Simulation summary

At the r2SCAN level, a two-dimensional (2D) nanosheet of Mo2S2SeTe [Pm, no. 6] (N = 4 layers) (remark: doubtful) shows a valence band maximum below the vacuum level of 3.83 eV.
At the N12-SX level, Sr2ZnNAs (010) [P2_1/m, no. 11] (8.0-Å-thick slab) shows a valence band maximum below the vacuum level of 3.64 eV.
At the PBEsol level, the (010) surface plane of scandium aluminate (ScAlO3) [P2_1/m, no. 11] (11.3-Å-thick slab) shows a valence band maximum below the vacuum level of 5.47 eV.
According to PBEsol, a neutral S-on-Pt antisite defect (SPt) in a sheet of Hf2Pt2S3Se5 (periodic cell with 36 atoms) (remark: doubtful) has a valence band maximum below the vacuum level of 5.52 eV.
At the HISS+SOC level, a sheet of Cu2HfSe3 [P21/m] (1 layer) shows a valence band maximum below the vacuum level of 5.62 eV.
At the HISS level, Na5Cl4Br (110) [C2/m, no. 12] (15.1-Å-thick slab) shows a valence band maximum below the vacuum level of 7.80 eV.
According to LDA, a two-dimensional (2D) nanosheet of In3GaSe3S [Pm, no. 6] (N = 2 layers) (remark: doubtful) has a valence band maximum below the vacuum level of 5.65 eV.
According to HSE03, the (100) surface plane of cesium tetrafluoroantimonate(III) (CsSbF4) [C2, no. 5] (3.8-Å-thick slab) has a valence band maximum below the vacuum level of 7.45 eV.
According to PBEsol, a two-dimensional (2D) nanosheet of Pt2S3Se (remark: doubtful) has a valence band maximum below the vacuum level of 6.29 eV.
At the r2SCAN+rVV10 level, Pb4SnS3Se2 (010) [Cm, no. 8] (8.4-Å-thick slab) shows a valence band maximum below the vacuum level of 4.70 eV.
According to HSE12, a (110) film of InMnI3 (about 8 Å thick (on the ordered crystal's own axes), with Br for the outermost I) has a valence band maximum below the vacuum level of 6.49 eV.
At the optB86b-vdW level, a two-dimensional (2D) nanosheet of Ca2CdI6 [P-31m, no. 162] (N = 4 layers) (remark: doubtful: the result may owe much to the strain of another method's geometry) shows a valence band maximum below the vacuum level of 6.65 eV.
At the PBEsol level, CdZn2S3 (11-20) [R3m, no. 160] (3.9-Å-thick slab) shows a valence band maximum below the vacuum level of 6.16 eV.
According to rev-vdW-DF2, Pb4SnSSe4 (11-20) [R3m, no. 160] (4.3-Å-thick slab) has a valence band maximum below the vacuum level of 4.81 eV.
At the SOGGA level, RbMoPO5Cl (100) [P4/nmm, no. 129] (9.7-Å-thick slab) shows a valence band maximum below the vacuum level of 4.85 eV.
According to LDA, Cs2BaI4 (100) [C2/m, no. 12] (13.4-Å-thick slab) has a valence band maximum below the vacuum level of 5.75 eV.
At the r2SCAN+D3(BJ)-ATM level, a sheet of AgAuCl4 shows a valence band maximum below the vacuum level of 7.05 eV.
According to rVV10, a two-dimensional (2D) nanosheet of MnC2O6 [R-3, no. 148] (N = 4 layers) has a valence band maximum below the vacuum level of 7.74 eV.
At the HISS level, a two-dimensional (2D) nanosheet of V2Se3 (remark: doubtful: the k-points may have missed a band edge, or a crossing of bands) shows a valence band maximum below the vacuum level of 5.36 eV.
According to PBEsol, the (110) surface plane of tin disulfide (SnS2) [I-42d, no. 122] (6.1-Å-thick slab) has a valence band maximum below the vacuum level of 6.46 eV. As measured, SnS2 (P-3m1) has an ionisation energy of 6.44 eV (single crystal, 300 K, slight surface contamination, possible band bending, XPS).
At the mBEEF level, the (100) surface plane of scandium(III) telluride (Sc2Te3) [Fddd, no. 70] (4.1-Å-thick slab) shows a valence band maximum below the vacuum level of 5.50 eV.
At the LDA level, CaAuAs (11-20) [P6_3mc, no. 186] (4.4-Å-thick slab) shows a valence band maximum below the vacuum level of 4.34 eV.
At the r2SCAN+D3(BJ) level, a two-dimensional (2D) nanosheet of diindium pentatelluride(II) (1-layer slab) shows a valence band maximum below the vacuum level of 5.21 eV.
At the HSE06 level, the (10-10) surface plane of cesium hydride (CsH) [P6_3/mmc, no. 194] (18.6-Å-thick slab) shows a valence band maximum below the vacuum level of 2.72 eV.
At the rev-vdW-DF2 level, a sheet of Bi2O2ClBr [P4mm] (2 layers) (remark: doubtful) shows a valence band maximum below the vacuum level of 7.38 eV.
According to PBEsol, substitutional Te on the I site (TeI) in a sheet of RhClI2 (1/16 substitution) (remark: doubtful) has a valence band maximum below the vacuum level of 5.54 eV.
At the HSE06 level, GaAlN2 (100) [Pna2_1, no. 33] (8.2-Å-thick slab) shows a valence band maximum below the vacuum level of 6.34 eV.
At the HSE06 level, the (11-20) surface of In3Al2N2P3 [R3m] (5.7 Å film) shows a valence band maximum below the vacuum level of 5.74 eV.
According to r2SCAN, Y2CN2O2 (11-20) [P-3m1, no. 164] (5.5-Å-thick slab) has a valence band maximum below the vacuum level of 4.52 eV.
According to PBEsol, the (010) surface of Zr2N2O [C2/m] (6.4 Å film) has a valence band maximum below the vacuum level of 4.35 eV.
According to HSE06+D3(BJ), a two-dimensional (2D) nanosheet of SrThBr6 [Pmma, no. 51] (1-layer slab) has a valence band maximum below the vacuum level of 7.42 eV.
At the LDA level, the (010) surface plane of lead titanate (PbTiO3) [C2/m, no. 12] (5.7-Å-thick slab) shows a valence band maximum below the vacuum level of 5.62 eV. When PbTiO3 (P4mm) is measured, the ionisation energy is 6.9 eV (valence band maximum relative to vacuum).